A surface Ir atom (bonded to 9 Ir, and to C of the adsorbate; 0.1 Å above the adsorbate-free surface's top heavy atom) beside intact adsorbed (1,3-cyclohexadiene)(methylcyclopentadienyl)iridium on adsorbate-free Ir(111) (adsorption density 0.98 nm⁻²) was studied in RPBE ΔSCF on r2SCAN+rVV10 geometries (remark: its lab check passed, but had no case like this; partly dissociated, with a bond stretched by over 18%), where its core-level Ir 4f7/2 binding energy (from the Fermi level, calibrated to one measured line) equals 60.54 eV and its core-level Ir 4f7/2 binding-energy shift (relative to the substrate's own line) equals -0.27 eV.